{"formula": "V_O near the HfO2/Si(001) interface", "case": "interface 1: HfO2/top Si(001) face, depth into amorphous HfO2: 5.3 Å, site coordination: 3 Hf", "xc": "HISS", "remark": "one site in one model; one charge is only metastable; the defect moves or rebonds away from this site; not converged with the cell's size; a lower structure may be missing; the same calculation in HSE06 missed its lab check", "(+2/+1) charge transition level above the Si VBM [eV]": 2.72}
{"formula": "interstitial H in the Si3N4/Si(001) interface region", "case": "0.3 Å into the Si from interface 2, bonded to 1 N at charge +1, bonded to 1 N at charge -1", "xc": "HSE06 hybrid DFT", "remark": "one site in one model; the H stays a proton, with its electrons on the stack's own atoms; this method missed its lab check", "(+1/0) charge transition level above the Si VBM [eV]": 0.85, "trap level depth E_c − E_t for the +1/0 transition, relative to E_c of silicon [eV]": 0.28, "ε(+1/0) − E_VBM, a-Si3N4 [eV]": 2.28, "E_C − E_t (+1/0, a-Si3N4) [eV]": 2.16}
{"formula": "O vacancy near the interface of HfO2 on SiO2 on Si(001)", "case": "interface no. 4, lower (001) face of Si/amorphous SiO2, 2.6 Å from the interface into the SiO2, site coordinated by 2 Si", "xc": "HSE06 hybrid DFT", "remark": "one site in one model; one charge is only metastable; includes a wider rearrangement of the stack; not converged with the cell's size; this method missed its lab check", "(+2/0) charge transition level above the Si VBM [eV]": -0.81, "trap level depth E_c − E_t for the +2/0 transition, relative to E_c of silicon [eV]": 1.93, "ε(+2/0) − E_VBM, a-HfO2 [eV]": 2.41, "E_C − E_t (+2/0, a-HfO2) [eV]": 3.14, "ε(+2/0) − E_VBM, a-SiO2 [eV]": 3.01, "E_C − E_t (+2/0, a-SiO2) [eV]": 4.47}
{"formula": "a regular Si-Si bond with added H near the interface of nitrided SiO2 on Si(001)", "case": "1.2 Å into the Si from interface 1", "xc": "r2SCAN meta-GGA", "remark": "one site in one model; the same calculation in HSE06 missed its lab check", "(+1/-1) charge transition level above the Si VBM [eV]": 0.58}
{"formula": "V_O near the Si4O5N2/Si(001) interface", "case": "distance to interface 2 = 2.7 Å, in a-Si4O5N2, Si coordination number 2", "xc": "HISS", "remark": "one site in one model; one charge is only metastable; a lower state of another sort isn't counted; the same calculation in HSE06 missed its lab check", "(+2/+1) charge transition level above the Si VBM [eV]": -0.19, "(+2/0) charge transition level above the Si VBM [eV]": -0.23}
{"formula": "O vacancy near the interface of Hf0.5Zr0.5O2 on SiO2 on Si(001)", "case": "2.8 Å into the amorphous Hf0.5Zr0.5O2 from interface 3, the second interface of SiO2 with Hf0.5Zr0.5O2, at a site bonded to 1 Hf + 3 Zr", "xc": "HISS", "remark": "one site in one model; a metastable level in HSE06; the same calculation in HSE06 missed its lab check", "(+1/0) charge transition level above the Si VBM [eV]": 0.49}
{"formula": "interstitial H in the Si2N2O/Si(001) interface region", "case": "depth of 4.3 Å in amorphous Si2N2O from interface 2, 1 N neighbor(s) in charge state +1, 2 Si neighbor(s) in charge state -1", "xc": "TASK", "remark": "one site in one model; its depth differs with its charge; the same calculation in HSE06 missed its lab check", "(+1/-1) charge transition level above the Si VBM [eV]": 0.83}